Calculated properties

| Crystal | System | Functional | Remark | Thermochemical reaction threshold ΔE(0 K) [eV] |
|---|---|---|---|---|
| gas-phase dissociative ionization e⁻ + HfCp2H → HfCpH + Cp⁺ + 2 e⁻ | - | B2GP-PLYP-D3(BJ)//ωB97X-D3(BJ) | not checked against measurements; a ground state's spin is unsure; a structure keeps a stray imaginary mode | 13.26 |
| the gas-phase ion-pair formation e⁻ + SiF3(NHtBu) → SiF2(NHtBu)⁺ + F⁻ + e⁻ | - | ωB97M-V//ωB97X-D3(BJ) | not checked against measurements | 10.64 |
| process OsF2(g) + e⁻ → OsF(g) + F⁺(g) + 2e⁻ | - | r2SCAN-D4//ωB97X-D3(BJ) | not checked against measurements; includes a large, rough spin-orbit shift | 22.78 |
| the gas-phase dissociative electron attachment e⁻ + Bi(NH2) → Bi + NH2⁻ | - | PBE0-D3(BJ)//ωB97X-D3(BJ) | not checked against measurements | 1.49 |
| the gas-phase dissociative electron attachment e⁻ + SnCl → Sn + Cl⁻ | - | B2GP-PLYP-D3(BJ)//ωB97X-D3(BJ) | not checked against measurements; an atom's spin-orbit lowering may be too small | 0.35 |
| dissociative ionization of gas-phase CH2ClBr by electron impact to give CH2Cl⁺ + Br + 2e⁻ | - | ωB97M-V//ωB97X-D3(BJ) | - | 11.32 |
| the gas-phase dissociative ionization e⁻ + ZnMe(dmp) → ZnMe⁺ + dmp + 2 e⁻ | dmp: 3-dimethylaminopropyl | ωB97M-V//ωB97X-D3(BJ) | not checked against measurements | 10.60 |
| gas-phase dissociative ionization e⁻ + GaCl(OMe) → GaCl + OCH3⁺ (rearranged) + 2 e⁻ | - | PBE0-D3(BJ)//ωB97X-D3(BJ) | not checked against measurements | 8.75 |
| gas-phase dissociative ionization e⁻ + hmds → (CH3)2SiNSi(CH3)3⁺ + CH3 + 2 e⁻ | parent molecule: bis(trimethylsilyl)aminyl radical | PBE0-D3(BJ)//ωB97X-D3(BJ) | not checked against measurements | 9.26 |
| gas-phase ion-pair formation e⁻ + Ru(allyl)I(CO)2 → Ru(allyl)(CO)2⁺ + I⁻ + e⁻ | - | r2SCAN-D4//ωB97X-D3(BJ) | not checked against measurements | 6.58 |
| gas-phase dissociative ionization e⁻ + AlH2(NHMe) → AlH2⁺ + NHMe + 2 e⁻ | - | CCSD(T)//ωB97X-D3(BJ) | not checked against measurements | 11.48 |
| gas-phase dissociative ionization e⁻ + Ir(MeCp)(C4H6) → Ir(C4H6) + MeCp⁺ + 2 e⁻ | ligand: butadiene | PBE0-D3(BJ)//ωB97X-D3(BJ) | not checked against measurements; a ground state's spin is unsure | 13.33 |
| the gas-phase ion-pair formation e⁻ + Si(iPr)Cl2 → SiCl2⁻ + iPr⁺ + e⁻ | - | CCSD(T)//ωB97X-D3(BJ) | not checked against measurements | 8.02 |
| the gas-phase dissociative electron attachment e⁻ + RhMeCl → RhMe + Cl⁻ | - | B2GP-PLYP-D3(BJ)//ωB97X-D3(BJ) | not checked against measurements; a ground state's spin is unsure | -0.22 |
| dissociative ionization of gas-phase Ge2H6 by electron impact to give GeH2(GeH3)⁺ + H + 2e⁻ | - | PBE0-D3(BJ)//ωB97X-D3(BJ) | not checked against measurements | 10.82 |
| the gas-phase dissociative ionization e⁻ + CF3C≡CF → CF3CC⁺ (rearranged) + F + 2 e⁻ | parent molecule: tetrafluoropropyne | r2SCAN-D4//ωB97X-D3(BJ) | - | 15.70 |